Computed values

[r2SCAN+rVV10] alpha-strontium bromide, at 300 K: phonon frequency at which cumulative κ_lat reaches 50% of the total = 26 1/cm, phonon frequency at which cumulative κ_lat reaches 90% of the total = 115 1/cm
[r2SCAN+U] Mg₁₄CoVO₁₆ in P4/mmm, at 600 K: phonon frequency at which cumulative κ_lat reaches 50% of the total = 100 1/cm, phonon frequency at which cumulative κ_lat reaches 90% of the total = 325 1/cm
[r²SCAN] Zr₃Pd₄Bi₄ in I-42m, at 300 K: phonon frequency at which cumulative κ_lat reaches 50% of the total = 32 1/cm, phonon frequency at which cumulative κ_lat reaches 90% of the total = 69 1/cm
[r²SCAN] BaSr₁₁Al₄O₁₆F₄ in P422, at 300 K: phonon frequency at which cumulative κ_lat reaches 50% of the total = 63 1/cm, phonon frequency at which cumulative κ_lat reaches 90% of the total = 406 1/cm
[r2SCAN+rVV10] Bi6MnTe10 in R-3m, at 300 K: phonon frequency at which cumulative κ_lat reaches 50% of the total = 31 1/cm, phonon frequency at which cumulative κ_lat reaches 90% of the total = 83 1/cm
[r2SCAN+rVV10] Tl₂CaO₂ in R-3m, at 300 K: phonon frequency at which cumulative κ_lat reaches 50% of the total = 59 1/cm, phonon frequency at which cumulative κ_lat reaches 90% of the total = 235 1/cm
[r2SCAN+rVV10] CsEuAsS₃ in P2₁/c, at 300 K: phonon frequency at which cumulative κ_lat reaches 50% of the total = 26 1/cm, phonon frequency at which cumulative κ_lat reaches 90% of the total = 80 1/cm
[r²SCAN] Ba3Ge6O9N4 in P3, at 600 K: phonon frequency at which cumulative κ_lat reaches 50% of the total = 38 1/cm, phonon frequency at which cumulative κ_lat reaches 90% of the total = 174 1/cm
[r2SCAN+rVV10] BiScTe₃ in R3m, at 300 K: phonon frequency at which cumulative κ_lat reaches 50% of the total = 31 1/cm, phonon frequency at which cumulative κ_lat reaches 90% of the total = 73 1/cm
[r2SCAN+rVV10] Ba₆Te₃Se₂S in C2/m, at 600 K: phonon frequency at which cumulative κ_lat reaches 50% of the total = 38 1/cm, phonon frequency at which cumulative κ_lat reaches 90% of the total = 81 1/cm
[r2SCAN+rVV10] Tb₇CoI₁₂ in R-3, at 300 K: phonon frequency at which cumulative κ_lat reaches 50% of the total = 20 1/cm, phonon frequency at which cumulative κ_lat reaches 90% of the total = 58 1/cm
[r²SCAN] Ca₃AlN₃ in P2₁/c, at 600 K: phonon frequency at which cumulative κ_lat reaches 50% of the total = 73 1/cm, phonon frequency at which cumulative κ_lat reaches 90% of the total = 273 1/cm
[r2SCAN+U] Fe₂(SeO₃)₃ (ferric selenite) in P6₃/m, at 600 K: phonon frequency at which cumulative κ_lat reaches 50% of the total = 43 1/cm, phonon frequency at which cumulative κ_lat reaches 90% of the total = 138 1/cm
[r²SCAN] Cu₄ZnFeGe₂S₈ in Amm2, at 600 K: phonon frequency at which cumulative κ_lat reaches 50% of the total = 40 1/cm, phonon frequency at which cumulative κ_lat reaches 90% of the total = 73 1/cm
[r2SCAN+U] MnGaMoO₆ in P4₂nm, at 600 K: phonon frequency at which cumulative κ_lat reaches 50% of the total = 92 1/cm, phonon frequency at which cumulative κ_lat reaches 90% of the total = 242 1/cm
[r2SCAN+U] Y₃CrO₆ in R-3, at 300 K: phonon frequency at which cumulative κ_lat reaches 50% of the total = 65 1/cm, phonon frequency at which cumulative κ_lat reaches 90% of the total = 160 1/cm
[r²SCAN] Hf₃NiPd₃As₄ in Pm, at 300 K: phonon frequency at which cumulative κ_lat reaches 50% of the total = 41 1/cm, phonon frequency at which cumulative κ_lat reaches 90% of the total = 83 1/cm
[r²SCAN] PbSe₂O₅ (lead diselenite) in P2₁/c, at 300 K: phonon frequency at which cumulative κ_lat reaches 50% of the total = 26 1/cm, phonon frequency at which cumulative κ_lat reaches 90% of the total = 232 1/cm
[r2SCAN+rVV10] MgCdZn2Te4 in I-42m, at 300 K: phonon frequency at which cumulative κ_lat reaches 50% of the total = 27 1/cm, phonon frequency at which cumulative κ_lat reaches 90% of the total = 67 1/cm
[r2SCAN+rVV10] CdSnSbP in I2₁2₁2₁, at 300 K: phonon frequency at which cumulative κ_lat reaches 50% of the total = 26 1/cm, phonon frequency at which cumulative κ_lat reaches 90% of the total = 70 1/cm
[r²SCAN] CaScGaS₄ in Imma, at 300 K: phonon frequency at which cumulative κ_lat reaches 50% of the total = 57 1/cm, phonon frequency at which cumulative κ_lat reaches 90% of the total = 147 1/cm
[r2SCAN+rVV10] AgIn₄AlSe₈ in P-42m, at 300 K: phonon frequency at which cumulative κ_lat reaches 50% of the total = 30 1/cm, phonon frequency at which cumulative κ_lat reaches 90% of the total = 64 1/cm
[r2SCAN+U+rVV10] Rb3Mn2Br2Cl5 in I4/mmm, at 300 K: phonon frequency at which cumulative κ_lat reaches 50% of the total = 41 1/cm, phonon frequency at which cumulative κ_lat reaches 90% of the total = 174 1/cm
[r²SCAN] CuAlTeS in Cc, at 600 K: phonon frequency at which cumulative κ_lat reaches 50% of the total = 35 1/cm, phonon frequency at which cumulative κ_lat reaches 90% of the total = 58 1/cm
[r²SCAN] CdZnS₂ in Pna2₁, at 300 K: phonon frequency at which cumulative κ_lat reaches 50% of the total = 38 1/cm, phonon frequency at which cumulative κ_lat reaches 90% of the total = 77 1/cm
[r2SCAN+U] MnCrO₃ in P-1, at 300 K: phonon frequency at which cumulative κ_lat reaches 50% of the total = 98 1/cm, phonon frequency at which cumulative κ_lat reaches 90% of the total = 247 1/cm
[r²SCAN] orthorhombic ZnSb in Pbca, at 300 K: phonon frequency at which cumulative κ_lat reaches 50% of the total = 28 1/cm, phonon frequency at which cumulative κ_lat reaches 90% of the total = 52 1/cm
[r2SCAN+rVV10] BiSiTe3 in R-3, at 300 K: phonon frequency at which cumulative κ_lat reaches 50% of the total = 25 1/cm, phonon frequency at which cumulative κ_lat reaches 90% of the total = 61 1/cm
[r²SCAN] La₆MoO₁₂ in R-3, at 600 K: phonon frequency at which cumulative κ_lat reaches 50% of the total = 46 1/cm, phonon frequency at which cumulative κ_lat reaches 90% of the total = 141 1/cm
[r²SCAN] KAl(CO3)2 in R-3, at 300 K: phonon frequency at which cumulative κ_lat reaches 50% of the total = 84 1/cm, phonon frequency at which cumulative κ_lat reaches 90% of the total = 290 1/cm
[r²SCAN] MnPd₂ in Pnma, at 300 K: phonon frequency at which cumulative κ_lat reaches 50% of the total = 71 1/cm, phonon frequency at which cumulative κ_lat reaches 90% of the total = 146 1/cm
[r²SCAN] SrMg₂P₂ in P-3m1, at 300 K: phonon frequency at which cumulative κ_lat reaches 50% of the total = 67 1/cm, phonon frequency at which cumulative κ_lat reaches 90% of the total = 193 1/cm